First-principles data

An ordered monolayer of the thiol C2H6S (R-SH → RS* + H*, R = ethyl, H* on a surface anion) on clean (001) surface of monoclinic HfO2 was studied in optB88-vdW on rev-vdW-DF2 geometries (remark: not checked against measurements; a small difference, which magnifies errors), where its energy change per molecule added on taking the packing density from 2.53 to 3.79 per nm² (negative if energy is released) equals -1.2 eV.
An ordered monolayer of the silanetriol C4H12O3Si (O-H* + R-Si(OH)3 → O-Si(OH)2R* + H2O, R = butyl) on α-cristobalite SiO2(101) slab with a single-silanol surface coverage of 4.9 per nm² was studied in rev-vdW-DF2 (remark: not checked against measurements; the silanes aren't cross-linked; a small difference, which magnifies errors), where its energy change per molecule added on taking the packing density from 2.45 to 4.90 per nm² (negative if energy is released) equals -0.8 eV.
An ordered monolayer of the phosphonic acid C2H7O3P (R-PO(OH)2 → RPO3H* + ½ H2, R = ethyl) on clean TiN(100) was studied in BEEF-vdW on rev-vdW-DF2 geometries (remark: not checked against measurements; a small difference, which magnifies errors), where its energy change per molecule added on taking the packing density from 3.20 to 3.74 per nm² (negative if energy is released) equals -2.1 eV and its energy change per molecule added on taking the packing density from 3.74 to 4.48 per nm² (negative if energy is released) equals -2.8 eV.
Within BEEF-vdW on rev-vdW-DF2 geometries, an ordered monolayer of the amine C8H19N (R-NH2 → RNH2*, R = octyl) on pristine (0001) face of the α polymorph of Al2O3 (remark: not checked against measurements; a small difference, which magnifies errors) is found to have an energy change per molecule added on taking the packing density from 2.56 to 3.41 per nm² (negative if energy is released) of -1.4 eV and an energy change per molecule added on taking the packing density from 3.41 to 5.11 per nm² (negative if energy is released) of -1.0 eV.
Within BEEF-vdW on rev-vdW-DF2 geometries, an ordered monolayer of the carboxylic acid C13H10O2 (R-COOH → RCOO* + ½ H2, R = biphenyl-4-yl) on bare Cu(111) (remark: not checked against measurements; a small difference, which magnifies errors) is found to have an energy change per molecule added on taking the packing density from 3.64 to 4.55 per nm² (negative if energy is released) of -1.4 eV and an energy change per molecule added on taking the packing density from 4.55 to 5.21 per nm² (negative if energy is released) of 3.1 eV.
An ordered monolayer of the amine C10H6F17N (R-NH2 → RNH2*, R = 1H,1H,2H,2H-perfluorodecyl) on bare W(110) was studied in r²SCAN+rVV10 on rev-vdW-DF2 geometries (remark: not checked against measurements; a small difference, which magnifies errors), where its energy change per molecule added on taking the packing density from 2.36 to 2.83 per nm² (negative if energy is released) equals -2.5 eV and its energy change per molecule added on taking the packing density from 2.83 to 3.54 per nm² (negative if energy is released) equals -1.4 eV.
Within optB88-vdW//r²SCAN+rVV10, an inhibitor layer of (diethylamino)trimethylsilane (bound by SiMe3(NEt2) → SiC7H18N* + ½ H2) on bare (0001) face of ruthenium (1.57 nm² supercell) (remark: r2SCAN+rVV10 missed its lab check on layers' densities and losses; a molecule has in effect broken) is found to have a coverage-dependent reaction energy per added molecule (0 to 0.6 molecules per nm²) of -1.28 eV and a coverage-dependent reaction energy per added molecule (0.6 to 1.3 molecules per nm²) of -0.71 eV.